First-principles data

Calculations on Sn₂Ta₂O₃F₈ (P1̄) with r2SCAN+rVV10 yield a density ρ of 5.97 g/cm^3, a decomposition energy ΔEd (compound minus competing phases) of 11 meV atom⁻¹ and a cohesive energy of 5.60 eV per atom.
Calculations on Ti₅Si₃ (I4/mcm) with r²SCAN yield a density ρ of 4.37 g/cm^3, a cohesive energy of 5.43 eV per atom and an electronic DOS g(EF) of 0.91 per eV per atom. In the lab, Ti5Si3 (P63/mcm) shows a density of 4.32 g/cm³ (pycnometry).
With r²SCAN, we obtain for Na2MnTeO6 (R3) a density ρ of 4.51 g/cm^3, a decomposition energy ΔEd (compound minus competing phases) of 9 meV atom⁻¹ and a cohesive energy of 4.22 eV per atom.
With PBE, we obtain for CoMoTeO6 (P21212) a density ρ of 4.98 g/cm^3, a decomposition energy ΔEd (compound minus competing phases) of 60 meV atom⁻¹ and a cohesive energy of 4.96 eV per atom.